Within r²SCAN, Nb2 Pt1 Sn2 Zr3 [I4/m] is found to have a volume of 20.3 A^3/atom. Within r2SCAN+U, In1 O3 V1 [R3c] is found to have a calculated VBM–CBM gap of 1.07 eV. Mn2 O6 Rh1 [P-31m] was studied in r²SCAN, where its ρ_calc equals 6.06 g/cm³, its E_coh equals 4.82 eV per atom and its DOS at the Fermi level equals 0.242 per eV per atom. Al1 N1 Zn1 [R3m] was studied in r²SCAN, where its volume equals 12.6 A^3/atom. Within r²SCAN, Co3Ni2PdCu4 [P4/mmm] is found to have a formation energy from the elements of -0.02 eV per atom. Ca1 Fe4 O12 V2 [P63/mmc] was studied in r2SCAN+U, where its ρ_calc equals 3.93 g/cm³ and its energy relative to the most stable decomposition products equals 76 meV per atom. Ba1 Mn1 Sb1 Se4 [Pccm] was studied in r²SCAN, where its total magnetic moment per atom equals 0.00 μB per atom. Within r²SCAN, Au1 Fe1 Ni2 [Immm] is found to have a ρ_calc of 12.05 g/cm³, an energy relative to the most stable decomposition products of 20 meV per atom, an E_coh of 4.42 eV per atom and a DOS at the Fermi level of 0.50 per eV per atom.